First-principles data

Q: What does transition-state theory on rev-vdW-DF2//r²SCAN+rVV10 (no better than guessing on published processes) give for the initial uptake of MoO2Br2 with no inhibitor on bare TiN(100) versus amorphous SiO2 with 4.1 OH per nm² (precursor at 10 Pa) (remark: this method missed its lab check on sticking probabilities; first steps on ideal surfaces, not a film's selectivity; one patch of a glass that a learned potential made; the limits are for a further step that takes 1 s or no time; the slab has a lower form; this approach missed its lab check on selectivity; uptake on TiN(100) may be too high)?
A: The log₁₀ of uptake rate on TiN(100) over SiO2 (lower limit, 250 °C) is 3.4, the log₁₀ of uptake rate on TiN(100) over SiO2 (lower limit, 400 °C) is 3.8, the log₁₀ of uptake rate on TiN(100) over SiO2 (lower limit, 550 °C) is 4.0, the log10(r_TiN(100)/r_SiO2) upper bound (250 °C) is 6.5, the log10(r_TiN(100)/r_SiO2) upper bound (400 °C) is 6.2 and the log10(r_TiN(100)/r_SiO2) upper bound (550 °C) is 6.0.